DFT results

O-covered TiN(111) (1 ML O in the sites the next N layer would occupy), 1/3 of the O carrying H, reaction O-H* + WF6 → O-WF5* + HF, 0.93 nm² cell by rev-vdW-DF2//r²SCAN+rVV10 (remark: r2SCAN+rVV10 missed its lab check on barriers; crowded by its periodic images; the adsorbed molecule is an ion) → activation barrier (from the adsorbed state) 0.80 eV
NiMgGe (Pnma, No. 62) by LAK (remark: not checked against measurements) → ballistic conductance per area (across the (111) plane) 0.579 ×10¹⁵ S/m², ballistic conductance per area (mean over all planes) 0.526 ×10¹⁵ S/m²
Cu solute atom in the [001]-tilt Σ5 (210) symmetric grain boundary of bcc Mo, substituting for Mo 0.3 Å from the boundary plane, one solute atom per 0.89 nm² by r²SCAN (remark: this method missed its lab check) → segregation energy from a substitutional site in bulk Mo (negative if bound) -1.05 eV
fcc aluminum, substitutional silicon (Si$_\text{Al}$) by r²SCAN (remark: the same calculation in PBEsol missed its lab check) → relaxation volume -2.5 Å³, slope of the formation energy with tensile biaxial strain in the (111) plane 17 meV/%, slope of the formation energy with tensile strain under uniaxial stress along [100] 5 meV/%
the reaction Ni(CH3N(CH3)CH2CHN(CH3)CH3)Cl2* → NiCl2* + CH3N(CH3)CH2CHN(CH3)CH3* on Ni-terminated δ-Ni2Si(100) (axes b < a < c) by optB88-vdW//rev-vdW-DF2 (remark: the same calculation in rev-vdW-DF2 missed its lab check; the barrier may be far too high, as the path may not begin at the reactant's lowest pose) → activation barrier from the adsorbed reactant 0.47 eV
rearranged form of amorphous Si3N4 with NH2 and NH, after adsorbing 5.2 HF per nm², reaction HF(g) → HF(surface, split or whole), 1.16 nm² cell by HSE06//r²SCAN+rVV10 (remark: not checked against measurements; a rebuilt layer, which a real surface needn't reach; its edge-sharing tetrahedra may be unusually reactive; one patch of a glass that a learned potential made) → mean reaction energy (from zero up to this coverage) -1.78 eV, mean reaction energy (from 3.4 per nm² up to this coverage) -1.60 eV
monoclinic (P21/c) ZrO2 with Er on 6.25% of the cation sites and compensating vacancies on 1.56% of the O sites, clamped to the polar phase's (001) plane at +2% biaxial strain, in its own lowest orientation, one quasi-random Zr30Er2O63 cell by LDA (remark: not checked against measurements; 4f levels left out) → theoretical band gap (counting any defect levels) 3.49 eV
a-HfO$_{2}$ (6.7 OH/nm²), inhibitor layer of isopropanol (bound by iPrOH + OH* → C3H7O* + H2O), 1.19 nm² cell, 0.8 molecules per nm² by r²SCAN+rVV10 (remark: one patch of a glass that a learned potential made) → fraction of the surface covered by the molecules' van der Waals spheres 0.19, diameter of the widest opening 9.5 Å, mean height of the molecules' top atoms above the surface 2.8 Å
Cl + Lu system (two neutral atoms in free space), lowest electronic state found, relative to the separate atoms by scalar-relativistic CCSD(T) (remark: not checked against measurements) → interaction energy (2 Å apart) -4.192 eV
amorphous Ga-Zn-O with Ga:Zn = 1:5, O atom (neighbours Zn at 1.83 Å (which has 3 O), Zn at 1.93 Å (4 O), Zn at 1.94 Å (4 O); 3.13 Å from the defect) at an O vacancy (charge +1; the missing O was bonded to 1 Ga and 3 Zn; nearest metals Ga at 1.7 Å, Zn at 1.9 Å, Zn at 2.5 Å, Zn at 2.7 Å and Ga at 3.2 Å) by LAK on r²SCAN geometries (remark: a learned potential made the glass; this form is never the stable one in HSE06) → net s spin on the atom (in its PAW sphere) 0.006 electrons, net p spin on the atom (in its PAW sphere) 0.079 electrons
C + Al system (two neutral atoms in free space), lowest electronic state found, classical scattering by the repulsive part of the potential, by centre-of-mass energy by scalar-relativistic PBE0 (remark: not checked against measurements) → momentum-transfer cross section (at 100 eV) 1.75 Å², momentum-transfer cross section (at 300 eV) 0.866 Å², momentum-transfer cross section (at 1000 eV) 0.358 Å², momentum-transfer cross section (at 3000 eV) 0.126 Å²
α-cristobalite SiO$_{2}$(101) surface with a coverage of 4.9 F/nm², etch step (*O)2SiF2 + HF(g) + NH3(g) → (*O)SiF3 + *OH + NH3(g) (HF breaking the Si-O back bond, with NH3 as the proton's relay; once the site has reacted with 1 HF), 1.63 nm² cell by HSE06-D3(BJ)//r²SCAN+rVV10 (remark: the saddle covers only a later part of the step) → theoretical gap of the thin slab with its surface states (at the transition state) 7.82 eV
overlayer of CH$_{3}$C on the Si-terminated hexagonal MoSi$_{2}$(10-11) surface, 1.07 nm² cell by r²SCAN+rVV10//rev-vdW-DF2 (remark: not checked against measurements) → mean formation energy per adsorbate (0.9 per nm², against CH4(g) and H2(g)) 1.74 eV, mean formation energy per adsorbate (2.8 per nm², against CH4(g) and H2(g)) 1.84 eV, mean formation energy per adsorbate (3.7 per nm², against CH4(g) and H2(g)) 1.92 eV, mean formation energy per adsorbate (5.6 per nm², against CH4(g) and H2(g)) 1.96 eV, mean formation energy per adsorbate (6.6 per nm², against CH4(g) and H2(g)) 2.02 eV
W (Pm-3n), O migration by the interstitial mechanism, under 1 bar of O2, as if the solution stayed dilute and no compound formed by r²SCAN+rVV10 + harmonic transition-state theory on rescaled r²SCAN geometries and vibrations (remark: the same calculation in r2SCAN missed its lab check on diffusivities) → log10 of the permeability in atoms/(m s) (800 °C) 13.8
a free-standing (101) film of 6 cation layers cut from rutile (P42/mnm) SnO2, with 1 NH3 taken up on each face per 27 Å² cell by r²SCAN+rVV10 (remark: not checked against measurements; sensitive to the arrangement of H) → magnitude of the difference between its faces' vacuum levels 0.00 eV, change in ionisation energy from the bare film (from the bulk band edge, mean of both faces) -2.47 eV
process HfCl$_{2}$I(g) + e⁻ → HfCl$_{2}$(g) + I⁺(g) + 2e⁻ by CCSD(T)//ωB97X-D3(BJ) (remark: not checked against measurements; includes a large, rough spin-orbit shift; spin-contaminated) → thermochemical threshold energy at 0 K 13.81 eV